Calculated properties

G0W0@ωB97X-D3(BJ)//ωB97X-D3(BJ) run on gaseous Al(tBu)Cl2, name: (tert-butyl)dichloroaluminium (remark: not checked against measurements) finished: binding energy of occupied level 14 (counted from the highest, with levels of like energy grouped) = 24.8 eV, binding energy of occupied level 15 (counted from the highest, with levels of like energy grouped) = 25.2 eV, binding energy of occupied level 16 (counted from the highest, with levels of like energy grouped) = 25.3 eV
r2SCAN run on interstitial Rh in amorphous GeSe₂, mean of per-cell minimum-energy sites (remark: not checked against measurements; a learned potential made the glass; the guest binds to a flaw of the glass in some cells; an electronic state is unsure) finished: transition level above valence band (+1/0) = 0.58 eV, transition level above valence band (0/-1) = 0.73 eV
RPBE//rev-vdW-DF2 run on the reaction H2* + Cl* → HCl* + H* on Al-terminated D023-ZrAl3(110) (remark: DFT didn't follow the whole path) finished: activation barrier from the separately adsorbed reactants = 1.59 eV
r2SCAN molecular dynamics run on bare Cu(111), one impact of a neutral 25 eV Cl atom, incident along the normal, aimed at a point 0.1 Å from the highest Cu atom, on a line that passes 0.10 Å from Cu at the top and 1.36 Å from Cu 2.1 Å below the top, slab at 0 K, depths below the host's highest atom, negative above it (remark: one trajectory, not a mean) finished: kinetic energy of the slab (at 46.8 fs) = 16.79 eV, kinetic energy of the slab (at 64.2 fs) = 11.40 eV, kinetic energy of the slab (at 82.7 fs) = 12.59 eV, kinetic energy of the slab (at 103.6 fs) = 9.04 eV, kinetic energy of the slab (at 126.9 fs) = 7.25 eV, kinetic energy of the slab (at 169.7 fs) = 6.15 eV
RPBE run on single O vacancy near where Al₂O₃ meets the As-terminated (001) face of GaAs, 1.8 Å into the amorphous Al2O3 from interface 1, the upper As-terminated (001) face of GaAs against Al2O3, total charge 0, reaction: the O vacancy + H2 → 2 H on its cations (remark: one path at one site in one model; not checked against measurements) finished: reaction energy (final less initial state) = -0.31 eV
DD-r2SCAN run on w-AlN, boron-zirconium pair (B_Al–Zr_Al), most favourable atomic arrangement for each defect charge (remark: not checked against measurements) finished: lowest principal value of the elastic dipole (positive if it expands the crystal) (charge 0) = -6.4 eV, middle principal value of the elastic dipole (positive if it expands the crystal) (charge 0) = -0.1 eV, highest principal value of the elastic dipole (positive if it expands the crystal) (charge 0) = 4.8 eV
r2SCAN molecular dynamics run on monolayer MoS₂ with an areal density of 2.9 nm⁻² of O substituted on the S sublattice, recoil ejection of Mo from the surface, kick along the outward normal to Mo, 4 Mo-S and 2 Mo-O bonds to the surface, 1.66 Å below the highest atom, 1.40 nm² cell at 0 K, one trajectory at 19.8 eV recoil finished: gain in potential energy (at 81.66 fs) = 14.11 eV, gain in potential energy (at 105.66 fs) = 14.23 eV, gain in potential energy (at 133.37 fs) = 15.20 eV, gain in potential energy (at 165.19 fs) = 16.22 eV, gain in potential energy (at 204.19 fs) = 15.63 eV
rev-vdW-DF2 on r2SCAN+rVV10 geometries run on amorphous Si₄₀O₇₀ cell representing SiOₓ at x = 1.75, one triplet O2 molecule, deepest energy well in a single cell, centered 3.24 Å from the closest atom of the undisturbed matrix, with a closest O–O contact of 3.17 Å (remark: not checked against measurements; the glass is a bond-switching model; the search can miss sites where the gas takes an electron or reacts) finished: solution energy (from the free gas, negative if bound) = -0.27 eV
HSE06 run on rutile GeO2 in P42/mnm, V migration by the interstitial mechanism, path: the lowest for long-range travel along one line, charge +2 (remark: the supercell may bias an open shell's anisotropy; not checked against measurements) finished: slope of the migration barrier with tensile biaxial strain in the (001) plane = -15 meV/%, slope of the migration barrier with tensile strain under uniaxial stress along [100] (minimum over orientations) = -59 meV/%, slope of the migration barrier with tensile strain under uniaxial stress along [100] (maximum over orientations) = 51 meV/%
PBEsol on HSE06 geometries run on cubic GaP, sulfur-sulfur pair (S_P–S_P), charge +1, spin 1/2, about C2v symmetry, nucleus: P with 4 Ga at 2.35 to 2.36 Å, 9.75 Å from the atom with the most spin, mean of 2 alike (remark: this charge is never the stable one; rough, as it's sensitive to the k-mesh; the isotropic part lacks core polarization; in a test radical the isotropic part was over 25% off the all-electron value) finished: isotropic ³¹P hyperfine coupling a = 49.1 MHz, axial ³¹P hyperfine coupling b (A∥ = a + 2b) = 1.07 MHz
PBEsol on rescaled r2SCAN geometries run on Mo in Im3̄m, cleavage along a (100) plane doped with Pb at Mo sites, 2.52 Pb atoms/nm² (1 per 4 primitive surface cells), charge-neutral supercell, cleaved between atomic layers 1.58 Å apart (remark: not checked against measurements; may be of another magnetic state) finished: change in the rigid work of separation per Pb atom (from the pure crystal's) = -3.54 eV, peak traction (in rigid separation, estimated at r2SCAN's peak opening) = 34.7 GPa, relative change in the peak traction (from the pure crystal's, estimated at r2SCAN's peak opening) = -17.8 %
rev-vdW-DF2 run on TiCl₄ on Al-terminated γ-TiAl(110) with 8.8 Cl nm⁻² preadsorbed, lateral cell area: 1.37 nm² (remark: the surface itself rearranges; the layer has a lower arrangement that the search missed; the search may have missed a lower arrangement of the layer; may include a further rebuilding of the surface; the layer is metastable) finished: shortest bond from adsorbate Cl to surface Al = 2.53 Å, longest Ti-Cl bond length within the adsorbate = 2.29 Å
r2SCAN+rVV10//rev-vdW-DF2 run on dissociation step *CC(O)CCO → *CC(C)O + *CO on the (100) facet of Ir (remark: not checked against measurements) finished: reaction energy (each species adsorbed separately) = -0.84 eV
HSE06 (partly with r2SCAN force constants) + T-matrix and Boltzmann transport run on ZB InAs, cadmium atom occupying an indium lattice site, q = -1, no scattering by free electrons or holes (remark: the same calculation in r2SCAN missed its lab check on dopants that give free carriers; the defect's scattering is probably a little low) finished: lattice thermal conductivity at 300 K (1e17 defects/cm³) = 27.3 W/(m K), lattice thermal conductivity at 300 K (1e18 defects/cm³) = 27.2 W/(m K), lattice thermal conductivity at 300 K (1e19 defects/cm³) = 26.5 W/(m K), lattice thermal conductivity at 300 K (1e20 defects/cm³) = 22.6 W/(m K), lattice thermal conductivity at 300 K (1e21 defects/cm³) = 14.3 W/(m K)
HSE06 run on amorphous indium zinc oxide (In:Zn = 1:1 in atomic ratio) with interstitial oxygen, EF at the CBM, referenced to ½O₂ (remark: a learned potential made the glass; not checked against measurements, and a related check on crystals missed) finished: standard deviation over sites of the formation energy (charge 0) = 0.13 eV
ωB97X-D3(BJ) run on an intermediate of the gas-phase ligand exchange TiI4 + Ga(CH3)3 → Ti(CH3)I3 + Ga(CH3)2I, singlet, with both the old and the new bonds finished: entropy at 298 K and 1 bar relative to the separated reactants = -178.0 J/(mol K), Ti-Ga distance (additional bond between the two reactants) = 2.76 Å, Ti-Ga Mayer bond order (additional bond between the two reactants) = 0.23, Ti-C distance (additional bond between the two reactants) = 3.00 Å, Ti-C Mayer bond order (additional bond between the two reactants) = 0.13, total Hirshfeld charge on the first reactant's atoms = -0.05 e